Computed values

With r2SCAN, we obtain for ZrCo2P2 (space group P-3m1) (+3% axial strain along [11-20] at fixed cross-section) a wavenumber of the lowest-lying optical phonon at the Brillouin zone centre (negative if imaginary) of 152.8 cm-1.

Calculations on Mg3CdO4 (space group P3m1) with PET-OMAD-S (machine-learned potential) yield a wavenumber of the lowest-lying optical phonon at the Brillouin zone centre (negative if imaginary) of 61.65 cm-1, an orientation-averaged phonon thermal conductivity at 300 K of 22.70 W/(m·K), a lattice thermal conductivity perpendicular to the c axis at 300 K of 30.50 W/(m·K), a lattice thermal conductivity κL along c at 300 K of 7.095 W/(m·K) and an average lattice thermal conductivity of the isotopically pure crystal at 300 K of 24.27 W/(m·K).

Calculations on monoclinic As2Se3 (-2% axial strain in the [001] direction) with HSE06+D3(BJ) yield a wavenumber of the lowest-lying optical phonon at the Brillouin zone centre (negative if imaginary) of 24.60 cm-1.

With PET-MAD-S 1.6 (machine-learned potential), we obtain for RbLiTeI6 (space group P312) a wavenumber of the lowest-lying optical phonon at the Brillouin zone centre (negative if imaginary) of 27.65 cm-1.

Calculations on ScAgS2 (space group P-3m1) with PET-OMAD-S (machine-learned potential) yield a wavenumber of the lowest-lying optical phonon at the Brillouin zone centre (negative if imaginary) of 52.66 cm-1.

Calculations on Sr2SCl2 (space group R-3m) with r²SCAN+D3(BJ) yield a wavenumber of the lowest-lying optical phonon at the Brillouin zone centre (negative if imaginary) of 71.16 cm-1, an orientation-averaged phonon thermal conductivity at 300 K of 3.530 W/(m·K), a lattice thermal conductivity perpendicular to the c axis at 300 K of 4.769 W/(m·K) and an average lattice thermal conductivity of the isotopically pure crystal at 300 K of 3.555 W/(m·K).

With r2SCAN, we obtain for Cs3RbN6Br2 (space group P4) (using the Cs3RbN6I2 cell parameters) a wavenumber of the lowest-lying optical phonon at the Brillouin zone centre (negative if imaginary) of 30.47 cm-1, a mean high-frequency relative permittivity of 2.525, a zero-frequency electronic refractive index (directional average) of 1.589 and a birefringence (ne − no) of -0.092.

With PBEsol, we obtain for LuO2 (space group P-1) a wavenumber of the lowest-lying optical phonon at the Brillouin zone centre (negative if imaginary) of 56.78 cm-1.

Calculations on BiOF (space group P63mc) with PBEsol yield a wavenumber of the lowest-lying optical phonon at the Brillouin zone centre (negative if imaginary) of 58.39 cm-1, a mean high-frequency relative permittivity of 5.969, a zero-frequency electronic refractive index (directional average) of 2.443 and a birefringence (ne − no) of 0.047. In the lab, BiOF (zavaritskite, P4/nmm) shows a refractive index of 2.213 (at 589 nm).

With PET-OMat-S+D3(BJ) (machine-learned potential), we obtain for RbK5P2 (space group P3m1) ((0001) plane strained biaxially by +1.5%, remaining dimensions unchanged) a wavenumber of the lowest-lying optical phonon at the Brillouin zone centre (negative if imaginary) of 50.71 cm-1.

With LDA, we obtain for ScSb2Se2S2Br (space group C2/m) a wavenumber of the lowest-lying optical phonon at the Brillouin zone centre (negative if imaginary) of 50.04 cm-1.

Calculations on GaIn4As3Bi2 (space group R3m) with PET-MAD-S 1.6 (machine-learned potential) yield a wavenumber of the lowest-lying optical phonon at the Brillouin zone centre (negative if imaginary) of 25.01 cm-1.